InGaZnO4 in a low-density amorphous state at 5.53 g/cm³, In atom (with a share of the trapped electrons; neighbours O at 2.16, 2.23, 2.28 and 2.42 Å; nearest metal In at 2.86 Å; 3.99 Å from the defect) at interstitial H (charge -1; as a hydroxyl; nearest metals Zn at 2.5 Å, Zn at 2.5 Å, In at 2.6 Å, Ga at 2.7 Å and Ga at 2.9 Å) by LAK ΔSCF on r2SCAN geometries (remark: not checked against measurements; a learned potential made the glass; metals trap two of the electrons, and in HSE06 such forms are almost never as stable as charge +1; without the cell's charged background, about 0.2 eV higher per unit of positive charge) -> In 3d core-level binding energy shift relative to the In average in the defect-free film 0.09 eV